| crystal | symmetry | case | functional | result |
|---|---|---|---|---|
| chalcostibite copper antimony disulphide | - | +1% [001] uniaxial strain | PET-OMat-S (machine-learned potential) | strain energy 0.295 meV atom⁻¹; uniaxial stress (tension positive) 0.448 GPa |
| monoclinic PbCO2Cl | C2/m | biaxial ε_∥ = +2%, (010) plane | DFT (PBEsol) | strain energy 2.832 meV atom⁻¹; average in-plane normal stress (+ tensile, − compressive) 1.260 GPa |
| SnTaNbO6 | Cm | +0.5% biaxial strain in the (001) plane | DFT-LDA | strain energy 0.492 meV atom⁻¹; average in-plane normal stress (+ tensile, − compressive) 1.123 GPa |
| orthorhombic SrCa2SSe2 | Immm | biaxial ε_∥ = -3.6%, (001) plane | r2SCAN meta-GGA | strain energy 25.43 meV atom⁻¹; average in-plane normal stress (+ tensile, − compressive) -4.470 GPa |
| tetragonal GaBP2 | P-4m2 | biaxial ε_∥ = +2.4%, (110) plane | rSCAN | strain energy 12.46 meV atom⁻¹; average in-plane normal stress (+ tensile, − compressive) 5.285 GPa |
| wurtzite boron monophosphide | P63mc | +2% [11-20] uniaxial strain | PET-OMat-S+D3(BJ) (machine-learned potential) | strain energy 5.245 meV atom⁻¹; uniaxial stress (tension positive) 7.253 GPa |
| rhombohedral ordered In0.4Al0.6As0.6P0.4 | R3m | biaxial ε_∥ = -1%, (0001) plane | GFN1-xTB (tight binding) | strain energy 1.776 meV atom⁻¹; average in-plane normal stress (+ tensile, − compressive) -1.226 GPa |
| beta-trisilicon tetranitride | - | +3.38% shear deformation between [0001] and [1-100] | GFN1-xTB (tight binding) | strain energy 2.889 meV atom⁻¹; tangential stress 2.413 GPa |
| RbKAuAs | P21/m | -2.25% biaxial strain in the (010) plane, other dimensions held | r2SCAN meta-GGA | strain energy 6.281 meV atom⁻¹; average in-plane normal stress (+ tensile, − compressive) -1.526 GPa |
| trigonal ordered Ga0.25Al0.75N | P3m1 | -1.2% [0001] uniaxial strain | PET-MAD-S 1.6 (machine-learned potential) | strain energy 1.538 meV atom⁻¹; uniaxial stress (tension positive) -3.862 GPa |
| trigonal GaAl2P3 | P3m1 | -1.6% [0001] uniaxial strain | DFT (PBEsol) | strain energy 2.533 meV atom⁻¹; uniaxial stress (tension positive) -2.419 GPa |
| A15 V3Au | - | biaxial ε_∥ = +2.4%, (001) plane | OFR2 | strain energy 19.61 meV atom⁻¹; average in-plane normal stress (+ tensile, − compressive) 9.377 GPa |